DFT results

Task: estimate the r2SCAN result for Ba5Rh2Au2 (space group Cmce).
Answer: electric field gradient Vzz at Au -7.90 ×10²¹ V/m², (Vxx − Vyy)/Vzz at the Au site 0.15, Au quadrupolar coupling constant CQ (absolute value) 105 MHz and highest zero-field quadrupole resonance frequency of the Au nuclei 52.5 MHz